Y3Mg2Au3 (P63/mcm) by r2SCAN → reflectance (450 nm) 48 %, reflectance (550 nm) 61 %, reflectance (633 nm) 64 %, reflectance (650 nm) 64 %
HfPd9Ag2 (P4/mmm) by r2SCAN → states at the Fermi level 0.73 per eV per atom
InLaO$_3$ (P6$_3$cm) by r2SCAN → mean Bader basin volume (La) 18.2 Å³, mean Bader basin volume (In) 14.4 Å³, mean Bader basin volume (O) 15.3 Å³
Mn$_2$O$_7$Pt$_2$ (Fd-3m) by r2SCAN+U → field gradient Vzz (Mn) 1.75 ×10²¹ V/m², field gradient's asymmetry (Mn) 0.00, quadrupole coupling size (Mn) 13.9 MHz, highest NQR line (Mn) 4.18 MHz
FeO$_5$PaRb (C2/c) by HSE06 → calculated least direct gap 1.69 eV
C$_4$H$_{14}$Br$_4$N$_2$Sn (P2$_1$/c) by r2SCAN+rVV10 → elastic constant (C44) 7.1 GPa, elastic constant (C55) 3.5 GPa, elastic constant (C66) 3.4 GPa, elastic constant (C15) 1.4 GPa, elastic constant (C25) -0.3 GPa, elastic constant (C35) -1.9 GPa
LuRbSe$_3$Zn (Cmcm) by r2SCAN + SOC → valence spin splitting 0.00 meV, valence spin splitting coefficient α 0.00 eV Å, conduction spin splitting 0.00 meV, conduction spin splitting coefficient α 0.00 eV Å
polarite (BiPbPd$_2$) by r2SCAN → density 12.3 g/cm³